Computed values

According to r²SCAN, Co6MoNb (space group Pmm2, #25) has a largest spin moment within a sphere of 1.69 μB.
At the r²SCAN+U level, Li3MoO4 (space group Pmmn) shows a volume of 10.2 Å³ per atom.